Computed values

NiAuS$_2$ [P6$_3$/mmc] | PET-OMat-S (machine-learned potential) | G$_{Hill}$ 26.60 GPa | Young's modulus (Voigt–Reuss–Hill average) 72.37 GPa | relative energy E$_{rel}$ (reference: C2/c structure) -28.73 meV/atom | Poisson's ratio (Voigt–Reuss–Hill average) 0.360 | longitudinal sound velocity v$_l$ (polycrystalline) 4.038 km s⁻¹ | polycrystalline transverse sound velocity 1.886 km s⁻¹
SnNb$_7$ [I4/mmm], +2.4% equibiaxial strain in (110) | r²SCAN | strain component in the direction normal to (110) -2.884 %
Ir$_2$Y$_7$Te$_2$ [Imm2], +0.5% equibiaxial strain in (010) | r²SCAN | cell parameter a 3.987 Å | b lattice parameter 15.67 Å | lattice constant c 9.575 Å | ρ 7.006 g cm⁻³ | average distance from each atom to its closest neighbor 2.953 Å | min. Ir–1NN distance 2.861 Å
Pd5Ag2Sb [I4/mmm] | PBEsol | lowest zone-centre optic mode frequency (negative when imaginary) 97.67 cm-1
SnAl$_2$Rh$_2$ [P-3m1] | PBEsol+DMFT | maximum dynamically screened moment of a d shell in the paramagnetic state 0.050 μ_B | largest instantaneous d-electron local moment 1.107 μ_B | QP mass enhancement 1.049
TlAuI$_4$ [C2/m], under 2 GPa | TASK | energy at which optical absorption first reaches 10 per micrometre 1.317 eV | reflectivity at 589 nm 33.55 % | real part of the complex refractive index at 589 nm 2.043 | extinction coefficient at 589 nm 1.743 | real part of the complex refractive index at 193 nm 2.152 | extinction coefficient at 193 nm 1.535
Rh$_3$CoSb$_4$S$_4$ [R3] | PET-OMat-S (machine-learned potential) | average volume per atom 18 A^3/atom
In6WO12 [R-3] | HSE06 | theoretical electronic band gap 3.7 eV
MgCaSb [I4/mmm] | r²SCAN | density of states within about 0.2 eV of the Fermi energy 0.206 states/eV per atom
Pt$_9$Fe$_2$Mn [P4/mmm] | MACE-MPA-0 (machine-learned potential) (remark: not the ground state) | B$_0$ 240 GPa
VS$_3$ [P-1], shear strain of +3% between the [100] and [010] directions | HSE06+D3(BJ) (remark: doubtful) | theoretical electronic band gap 1.4 eV
SnTi$_4$S$_{10}$ [C2/m], +3.6% equibiaxial strain in (001) | HSE06+D3 | theoretical smallest direct gap 1.123 eV | energy difference ΔE with respect to the unstrained lattice 11.97 meV/atom | average in-plane stress (tensile positive) 2.647 GPa